DFT results

Compound	Space group	Case	Functional	Remark	Result
gas-phase electron-impact dissociative ionization e + TiF<sub>3</sub>(NH<sub>3</sub>) → TiF<sub>3</sub>⁺ + NH<sub>3</sub> + 2e	-	-	ωB97M-V//ωB97X-D3(BJ)	not checked against measurements	reaction threshold energy from thermochemistry at 0 K 10.49 eV
diamond-cubic germanium	-	Ga–vacancy pair (Ga<sub>Ge</sub>–V<sub>Ge</sub>), total spin moment of 1 μB in the -2 charge state and 0 μB in the -3 charge state	HISS	from an extrapolated curve; such barriers missed their lab check, and real ones can be far lower	ΔE<sub>b</sub> for hole capture, q = -3 (classical, from potential energy curves along the configuration coordinate) 2.32 eV
CSL Σ3 asymmetric tilt grain boundary (33-1)/(1 1 13), common axis [1-10], in fcc iridium	-	-	r2SCAN	not checked against measurements; the cut leaves faces that lie above the crystal's plain ones	work of separation 5.14 J/m^2
TiN(100) (bare) vs. a-Si<sub>3</sub>N<sub>4</sub> (NH<sub>2</sub>: 4.3 nm⁻², NH: 4.3 nm⁻²)	-	initial uptake of tricarbonyl(trimethylenemethane)ruthenium after the inhibitor bis(dimethylamino)dimethylsilane (100 Pa; a full layer wherever it stays), precursor partial pressure 10 Pa	transition-state theory on r²SCAN+rVV10 (no better than guessing on published processes)	this method missed its lab check on sticking probabilities; first steps on ideal surfaces, not a film's selectivity; one patch of a glass that a learned potential made; the limits are for a further step that takes 1 s or no time; the slab has a lower form; this approach missed its lab check on selectivity; uptake on TiN(100) may be too low	lower-bound estimate of the decadic logarithm of the uptake-rate ratio of TiN(100) to Si<sub>3</sub>N<sub>4</sub> at 150 °C -11.1; lower-bound estimate of the decadic logarithm of the uptake-rate ratio of TiN(100) to Si<sub>3</sub>N<sub>4</sub> at 250 °C -11.1; lower-bound estimate of the decadic logarithm of the uptake-rate ratio of TiN(100) to Si<sub>3</sub>N<sub>4</sub> at 350 °C 2.3; upper limit of lg(R_TiN(100)/R_Si<sub>3</sub>N<sub>4</sub>) at T = 150 °C 5.9; upper limit of lg(R_TiN(100)/R_Si<sub>3</sub>N<sub>4</sub>) at T = 250 °C 6.6; upper limit of lg(R_TiN(100)/R_Si<sub>3</sub>N<sub>4</sub>) at T = 350 °C 12.1
Sn dopant on the Ti sublattice at the (100)-plane 180° domain wall in tetragonal PbTiO<sub>3</sub>	-	SrTiO<sub>3</sub>-clamped a and b axes, net charge 0 on the defect, crystal coordinates (0.5, 0.5, 0.5) in the non-polar parent cell, defect density on the wall 1 per 65 Å²	PBEsol on r²SCAN+rVV10 geometries	not checked against measurements	E<sub>bind</sub> (defect–wall, positive when attractive) 0.099 eV; abs(ΔE) between the two domains 0.001 eV
Σ19 (331)[1-10] symmetric tilt grain boundary in rock-salt MgO	-	-	r2SCAN	from thin grains and few k-points, so it can be tenths of an eV off	highest occupied level minus bulk valence band maximum 0.03 eV; lowest unoccupied level with respect to the bulk conduction band bottom -1.76 eV
wurtzite Al<sub>0.75</sub>Sc<sub>0.25</sub>N with Hf on 8.33% of the cation sites and C on 8.33% of the anion sites	-	cell and ions relaxed to zero stress, single Al<sub>32</sub>Sc<sub>12</sub>Hf<sub>4</sub>C<sub>4</sub>N<sub>44</sub> SQS cell	r2SCAN	the same calculation in r2SCAN+rVV10 missed its lab check	kt² 16.3 %
clean Ni(111) surface after uptake of 19.2 Cl atoms/nm²	-	0.62 nm^2 surface supercell	r²SCAN+rVV10	a lower structure may exist; a rebuilt layer, which a real surface needn't reach	mean Bader charge before the modification, lifted surface Ni bonded to 5 Cl of the added atoms -0.04 e; mean Bader charge after the modification, lifted surface Ni bonded to 5 Cl of the added atoms 1.09 e
bare Pt(111)	-	reaction MoCl5 → MoCl4* + Cl* at a full inhibitor layer of acetylacetone (enol) (bound by Hacac → C5H7O2* + ½ H2; 2.4 per nm²), less one molecule per cell,, 1.67 nm² cell, gas at 10 Pa	transition-state theory on optB88-vdW//r²SCAN+rVV10	not checked against measurements; its electronic state is in doubt; the product can fall back, so it assumes a further step that takes 1 s; with estimated vibrations	log10 of the net rate per site in s⁻¹ at 250 °C, ignoring competing reactions -0.3; log10 of the net rate per site in s⁻¹ at 400 °C, ignoring competing reactions -0.1; log10 of the net rate per site in s⁻¹ at 550 °C, ignoring competing reactions -0.3
bare CoSi2(111), ending in a Si-Co-Si trilayer	-	surface Co atom (bonded to 7 Si, and to Si of the adsorbate; 0.5 Å below the adsorbate-free surface's top heavy atom) beside reacted SiH2Cl2 (split into ClH2Si (on Co and Si) and Cl (on Co and Si)), coverage 0.91 per nm²	PBEsol ΔSCF on r²SCAN+rVV10 geometries	its lab check passed, but had no case like this; other products may be lower	Co 2p3/2 BE shift from the substrate signal 0.30 eV
gas-phase dissociative ionization e⁻ + Si(NsBu2) → Si⁺ + NsBu2 + 2 e⁻	-	-	ωB97M-V//ωB97X-D3(BJ)	not checked against measurements	reaction threshold energy from thermochemistry at 0 K 11.70 eV
vacuum-separated ZrO<sub>2</sub> (112) slab containing 8 cation planes and constructed from the tetragonal structure (space group P42/nmc)	-	Miller indices refer to a 3.6 × 3.6 × 5.2 Å cell, 1 O per 37 Å² cell on each surface replaced by 2 F each	r²SCAN+rVV10	not checked against measurements; it may have no barrier to the lower form; only metastable	effective coordination number (ECN) in cation layer 1 from the surface, top and bottom averaged 5.6; effective coordination number (ECN) in cation layer 2 from the surface, top and bottom averaged 6.1; effective coordination number (ECN) in cation layer 3 from the surface, top and bottom averaged 6.8; effective coordination number (ECN) in cation layer 4 from the surface, top and bottom averaged 6.4
amorphous In-Zn oxide (In:Zn = 1:3)	-	O atom (bonded to 1 In and 3 Zn; 3.54 Å from the defect) at an O vacancy (charge +2; the missing O was bonded to 3 In and 1 Zn; nearest metals In at 2.0 Å, In at 2.2 Å, In at 2.6 Å, Zn at 2.8 Å and Zn at 2.9 Å)	r2SCAN	such values missed their lab check; a learned potential made the glass; includes a lasting rearrangement of the glass	C_Q(¹⁷O) 2.50 MHz; quadrupolar asymmetry 0.58
CH<sub>3</sub>NCCH<sub>2</sub>* on Si-terminated IrSi(011) (setting with b < a < c)	-	-	rev-vdW-DF2	-	closest C(ads)–Si(surf) contact 2.03 Å; closest C(ads)–Ir(surf) contact 2.05 Å; closest N(ads)–Si(surf) contact 1.82 Å; C–H bond length in the adsorbate 1.10 Å; carbon–carbon bond length in the adsorbate 1.46 Å; longest intra-adsorbate C-N bond length 1.46 Å
surface step HCl* + O* → OH* + Cl* over Co/Si-terminated CoSi(100)	-	-	optB88-vdW//rev-vdW-DF2	not checked against measurements	surface reaction energy ΔE, each adsorbate in its own cell -1.07 eV
parallel bilayer of HfSe2 on GaSe in AbbA AbC stacking	-	site order bottom to top, uppercase = anion, coherently strained layers	rev-vdW-DF2	not checked against measurements	ΔV (top vacuum − bottom vacuum) -126.6 mV
O vacancy whose neighbors include 2 N in place of 2 O, near the interface of a-HfO<sub>2</sub> on a-In<sub>2</sub>O<sub>3</sub>	-	depth in a-HfO<sub>2</sub> = 5.4 Å, relative to interface 1	HSE06	one site in one model	net spin magnetic moment in charge state +2 0.00 μ_B
wz-AlN with a cation-site Sc concentration of 33.3%	-	(0001) film, +2% biaxial strain, one Al<sub>32</sub>Sc<sub>16</sub>N<sub>48</sub> SQS	r²SCAN+rVV10	-	cell volume per cation 23.27 Å3; ratio of lattice constants c/a 1.460; average internal cell parameter u, in units of c 0.4083; average in-plane normal stress, (σ<sub>1</sub> + σ<sub>2</sub>)/2, tension positive 5.2 GPa
alpha-quartz SiO2	P3221	interstitial Au, charge +2, spin 1/2, about C2 symmetry, nucleus: O with 2 Si at 1.62 to 1.66 Å, 2.58 Å from the atom with the most spin, mean of 2 alike	PBEsol on HSE06 geometries	-	¹⁷O isotropic hyperfine coupling constant -21.6 MHz; ¹⁷O dipolar hyperfine coupling T (A∥ = a<sub>iso</sub> + 2T) -6.99 MHz; ¹⁷O quadrupole coupling constant -4.75 MHz; Voronoi spin population of the atom 0.043 electrons
nonpolar orthorhombic Pbcn Hf<sub>0.5</sub>Zr<sub>0.5</sub>O<sub>2</sub> co-doped with 12.5% Al on the cation sublattice and 6.25% F on the anion sublattice	-	cell and ions relaxed to zero stress, single Hf<sub>14</sub>Zr<sub>14</sub>Al<sub>4</sub>O<sub>60</sub>F<sub>4</sub> SQS cell	r²SCAN+rVV10	-	effective coordination number of aluminum 5.6; mean bond length around Al 1.898 Å; effective coordination number of hafnium 5.8; mean bond length around Hf 2.084 Å; effective coordination number of zirconium 6.5; mean bond length around Zr 2.141 Å
hexagonal YPdAl	-	r2SCAN-optimized geometry	r²SCAN + Boltzmann transport with a constant mean free path	not checked against measurements	transverse orbital magnetoresistance Δρ/ρ at Bλ = 100 T nm (averaged over three axes) 2.7 %; transverse orbital magnetoresistance Δρ/ρ at Bλ = 1000 T nm (averaged over three axes) 61 %; orbital contribution to the longitudinal magnetoresistance at Bλ = 100 T nm, averaged over x, y and z 1.4 %; orbital contribution to the longitudinal magnetoresistance at Bλ = 1000 T nm, averaged over x, y and z 27 %
gaseous Hf(C9H18NO)3(NMe2) (C9H18NO has SMILES CC(C)(C)N=C([O-])C(C)(C)C)	-	from the crystal with space group P21/c, 4 formula units per primitive cell, hypothetical packing copied from the Zr analogue, an ordered model of a disordered crystal	rev-vdW-DF2	-	total dipole moment μ<sub>tot</sub> 6.16 D; average length of the Hf–O bonds 2.075 Å; average length of the Hf–N bonds 2.231 Å
Zr(N(CH3)2)3 adsorbed on Si-terminated ZrSi2(021) (axes c < a < b)	-	-	RPBE//rev-vdW-DF2	the same calculation in rev-vdW-DF2 missed its lab check	formation energy w.r.t. Zr(s) + CH<sub>4</sub>(g) + NH<sub>3</sub>(g) + H<sub>2</sub>(g) 5.27 eV
reaction between adsorbed cyclo[C(C(C)(CH<sub>2</sub>))CHCHC(CH<sub>2</sub>)CHCH] and adsorbed O that yields adsorbed cyclo[C(C(C)(CH))CHCHC(CH<sub>2</sub>)CHCH] and OH on Ru(0001)	-	-	RPBE//rev-vdW-DF2	not checked against measurements	surface reaction energy ΔE, each adsorbate in its own cell 0.97 eV
amorphous Ga-Zn-O with Ga:Zn = 2:1	-	Zn atom (neighbours O at 1.93, 1.95, 2.08 and 2.10 Å; H at 1.79 Å; nearest metal Zn at 2.94 Å; 1.79 Å from the defect) at interstitial H (charge 0; as H on metal; nearest metals Zn at 1.8 Å, Zn at 1.9 Å, Zn at 2.8 Å, Zn at 3.1 Å and Ga at 3.3 Å)	LAK on r²SCAN geometries	a learned potential made the glass; this form is never the stable one in HSE06	atomic s spin population ρ<sub>s</sub> in the PAW sphere -0.011 electrons; p-orbital spin population in the atom's PAW sphere 0.002 electrons; d component of the site-projected spin magnetisation (PAW sphere) 0.069 electrons
gas-phase dissociative ionization e⁻ + Ti(C5Me5)(OMe) → Ti(C5Me5) + OCH3⁺ (rearranged) + 2 e⁻	-	-	PBE0-D3(BJ)//ωB97X-D3(BJ)	not checked against measurements; a ground state's spin is unsure	reaction threshold energy from thermochemistry at 0 K 12.19 eV
amorphous oxide with a metal composition of In:Ga:Zn = 4:2:3	-	O atom (bonded to 1 In and 2 Ga; 3.56 Å from the defect) at an O vacancy holding one H (charge -1; as H on metal; the missing O was bonded to 3 In; nearest metals In at 1.7 Å, In at 2.1 Å, In at 2.3 Å, Ga at 3.0 Å and Zn at 3.1 Å)	r2SCAN	such values missed their lab check; a learned potential made the glass; it may ionize in a larger cell; metals trap two of the electrons, and in HSE06 such forms are almost never as stable as charge +1	C_Q(¹⁷O) 5.44 MHz; quadrupolar asymmetry 0.23
SiO2 on Si(110)	-	Si dangling bond (backed by three Si, a centre of the Pb family) near the interface, 0.9 Å into the Si from interface 1, total charge 0, reaction: Si• + NH3 → Si-NH2 + H	HSE06	one path at one site in one model; the released atom ends up bonded, not free; an end point may not be fully relaxed; the path dips below its start; not checked against measurements	energy change of the reaction (products minus reactants) 0.18 eV
amorphous In-Ga-Zn oxide (In:Ga:Zn = 3:1:2)	-	O atom (neighbours Zn at 1.85 Å (which has 4 O), In at 2.05 Å (4 O), In at 2.14 Å (6 O); 3.28 Å from the defect) at an O vacancy holding one H (charge +1; as H on metal; the missing O was bonded to 2 In and 1 Ga; nearest metals In at 2.0 Å, In at 2.4 Å, Ga at 2.4 Å, Ga at 3.2 Å and Zn at 3.5 Å)	LAK on r²SCAN geometries	such values missed their lab check; a learned potential made the glass	C_Q(¹⁷O) 4.70 MHz; quadrupolar asymmetry 0.65
non-crystalline HfO<sub>2</sub> with 6.7 surface OH groups per square nanometer	-	reaction O-[C4H12NSi]* + Hf(MeCp)2Me(OMe) → O-Hf(MeCp)2(OMe)* + [C4H12NSi]Me (Hf(MeCp)2Me(OMe) = methoxo(methyl)bis(methylcyclopentadienyl)hafnium) at a full inhibitor layer of bis(dimethylamino)dimethylsilane (bound by SiMe2(NMe2)2 + H* → SiC4H12N* + C2H7N; 1.7 per nm²), in-plane cell area 1.19 nm², pressure of the gas 10 Pa	transition-state theory on rev-vdW-DF2//r²SCAN+rVV10	not checked against measurements; from a constrained structure, not a true saddle; one patch of a glass that a learned potential made; other bonds change too; with estimated vibrations	log10 of the surface reaction rate constant relative to the adsorbed state, k in s⁻¹, T = 250 °C -26.4
native oxide of Co metal (wurtzite CoO(0001) model, 5.7 bridging OH groups per nm²)	-	reaction Ru(EtCp)2 → C14H17Ru* + H* (by C-H scission, and then H2O leaves to the gas; Ru(EtCp)2 = bis(ethylcyclopentadienyl)ruthenium) at a full inhibitor layer of aniline (bound by aniline + OH* → C6H6N* + H2O; 3.6 per nm²), less one molecule per cell,, in-plane cell area 1.40 nm², pressure of the gas 10 Pa	transition-state theory on optB88-vdW//r²SCAN+rVV10	not checked against measurements; an unconfirmed saddle; the reference layer relaxed to a lower form; this method nearly closes the oxide's gap; with estimated vibrations	Arrhenius activation energy of the surface reaction starting from the adsorbed state at 250 °C 1.93 eV; log10 of the surface reaction rate constant relative to the adsorbed state, k in s⁻¹, T = 250 °C -6.1; log10 of the reaction probability per surface collision at 250 °C -15.1
CHNH* on Al-terminated θ-CuAl<sub>2</sub>(001)	-	-	rev-vdW-DF2	-	q<sub>ads</sub> (Bader) -1.83 e; ΔΦ (after minus before adsorption) at one adsorbate per 1.46 nm² -0.16 eV; highest harmonic wavenumber of the adsorbate 3433 cm-1